DFT results

[HSE06] TiMo₂TaSi₄ (Pmm2), +1.2% biaxial strain in the (100) plane: calculated band gap = 0.00 eV
[HSE06] YAgSSe (P2₁), at 2 GPa: lattice constant a = 4.130 Å, lattice constant b = 6.602 Å, lattice constant c = 6.601 Å, density = 5.681 g/cm³, mean distance to the nearest neighbour = 2.650 Å, shortest distance from Y to its first shell of neighbours = 2.717 Å
[optPBE-vdW] CaNiCl4 (I4/mcm): volume = 22.6 Å³/atom
[PBEsol] GeS₂ (I-42d), +1% biaxial strain in the (100) plane: electron effective mass = 0.87 m_e
[PBEsol] Pb₃Zn₂S₄Se (R3m): volume = 22.1 Å³/atom
[PBEsol] TaCu₅ (C2/m): lowest optical phonon at the zone centre (negative if imaginary) = 83.22 cm⁻¹
[r2SCAN] La4H11F (Cm): lattice constant a = 16.00 Å, lattice constant b = 3.982 Å, lattice constant c = 6.907 Å, density = 4.898 g/cm³, mean distance to the nearest neighbour = 2.292 Å, β of the conventional cell = 115.5 °
[PBEsol+D3] MgCd₅S₆ (C222): volume = 24.0 Å³/atom
[MACE-MPA-0 (machine-learned potential)] ScHf3Co8 (R3m): formation energy = -0.37 eV/atom
[HISS] MnNiGe (P6₃/mmc): magnetic moment = 1.36 μB/atom
[DD-RSH-CAM] KNaCdSnS₄ (I-4): calculated band gap = 3.79 eV
[r2SCAN] PbBi₂HfO₆ (R3): electron effective mass = 0.84 m_e
[HSE06] TaW₂Pt (Fm-3m) (remark: doubtful: it includes the strain energy of another functional's geometry): formation energy = 0.25 eV/atom
[MACE-MPA-0 (machine-learned potential)] Ba₄GaTaO₈ (Cmmm): volume = 16.3 Å³/atom
[r2SCAN] Cd₂MgS₂Se (Imm2): formation energy = -1.04 eV/atom
[HSE06] Nb₃Cu (Pm-3n): density of states within about 0.2 eV of the Fermi level = 1.152 states/eV per atom
[rVV10] C₁₂H₁₂Cl₄N₂Ni (P-1), on the lattice of C12H12Cl4N2Pd: electron effective mass = 1.01 m_e
[optB88-vdW] HfO₂ (Pca2₁), -1.5% uniaxial strain along [001]: calculated smallest direct gap = 4.652 eV [lab value: unstrained HfO2 (phase not stated): smallest direct gap = 5.9 eV]
[PET-MAD-S 1.6 (machine-learned potential)] Cd2Sn2Sb3P (C2): shear modulus (Hill average) = 20.22 GPa, Young's modulus (Hill average) = 52.84 GPa, Poisson's ratio (Hill average) = 0.306, longitudinal speed of sound in a polycrystal = 3.622 km/s, transverse speed of sound in a polycrystal = 1.914 km/s, elastic Debye temperature = 200.1 K
[r²SCAN+SOC] Ta3Ru3AgAl (Pmm2): formation energy = -0.07 eV/atom
[PET-MAD-S 1.6+D3(BJ) (machine-learned potential)] InAlCl6 (C2), +1.5% uniaxial strain along [100]: volume = 24.5 Å³/atom
[mBEEF] GdH₃ (P6₃/mmc): magnetic moment = 1.75 μB/atom
[BEEF-vdW] CoAgSn6 (R-3): volume = 25.8 Å³/atom
[r2SCAN] Ti₅In₄ (I4/mmm), +4.5% shear strain between [100] and [001]: density of states within about 0.2 eV of the Fermi level = 0.645 states/eV per atom, energy relative to the unstrained cell = 9.091 meV/atom, shear stress = 3.351 GPa